DFT results

When Mg3Pd2Au2 [C2/m] is calculated with r2SCAN, the plasma frequency is 6.56 eV, the rms Fermi velocity is 9.41 ×10⁵ m/s, the resistivity times mean free path is 11.1 ×10⁻¹⁶ Ω m², the lowest plasma frequency is 6.52 eV, the highest plasma frequency is 6.58 eV and the resistivity times mean free path along best axis is 11.0 ×10⁻¹⁶ Ω m².
We ran HSE06 on CsBaPaO4 [I4mm] and found that its calculated band gap is 5.05 eV.
When Cs3La2PuTe6 [C2/m] is calculated with r²SCAN+rVV10, the site moments (Pu) is 4.98 μB.
We ran r2SCAN on La2Rh3Ge5 [Ibam] and found that its volume is 18.9 Å³/atom.
When Zr2TiIr9 [P4/mmm] is calculated with r2SCAN, the quadrupole coupling size (Ti) is 1.75 MHz and the highest NQR line (Ti) is 0.375 MHz.
We ran r²SCAN shifted to the HSE06 gap on Rb5Zr2F13 [C2/m] and found that its onset of direct absorption at 1 per μm is 8.68 eV, its calculated onset above band gap is 0.23 eV, its onset of direct absorption at 10 per μm is 9.19 eV, its direct absorption at 589 nm is 0.00 per μm and its efficiency of an ideal solar cell 0.5 μm thick by direct absorption is 0.0 %.
When C4H11NO4 [Pca21] is calculated with r²SCAN+rVV10 shifted to the HSE06 gap, the refractive index at long wavelengths is 1.55, the electronic permittivity is 2.41, the refractive index at 589 nm is 1.56, the birefringence at long wavelengths is 0.079, the birefringence at 589 nm is 0.083 and the Abbe number is 72.
We ran r2SCAN on CrFe3Ir4 [I4/mmm] and found that its shear modulus is 127 GPa, its Young's modulus is 323 GPa, its Poisson ratio is 0.28, its density is 15.4 g/cm³, its hydrostatic bulk modulus is 238 GPa and its universal anisotropy index is 1.1.
We ran r2SCAN on SrMgCuGe2 [I-4m2] and found that its reflectance (450 nm) is 47 %, its reflectance (550 nm) is 45 %, its reflectance (633 nm) is 42 % and its reflectance (650 nm) is 42 %.
We ran r²SCAN+SOC on NiSiSe [Pca21] and found that its valence spin splitting is 33 meV and its conduction spin splitting is 4 meV.
We ran r²SCAN+U shifted to the HSE06 gap on CoGaRhO4 [P4122] and found that its refractive index at 589 nm (across c) is 2.25 and its refractive index at 589 nm (along c) is 2.27.
When CoNi2 [Pm] is calculated with r2SCAN, the log moment slope with log volume is 0.54 and the hydrostatic bulk modulus is 220 GPa.
We ran r2SCAN on CaPdF6 [R-3] and found that its bulk modulus is 21 GPa.
We ran r2SCAN on CaMn4P12 [Im-3] and found that its colour CIELAB (L*) is 73, its colour CIELAB (a*) is -1, its colour CIELAB (b*) is -2 and its colour CIELAB (C*) is 3.
When RaPb2Se3 [Immm] is calculated with r²SCAN+rVV10, the hole mass (along b) is 0.37 m_e, the hole mass (along c) is 0.42 m_e and the hole mass (along a) is 0.84 m_e.
We ran r2SCAN on Mn2As [Pm] and found that its states at the Fermi level per eV per atom of its element (Mn 3d) is 0.56, its states at the Fermi level per eV per atom of its element (As 4s) is 0.010 and its states at the Fermi level per eV per atom of its element (As 4p) is 0.085.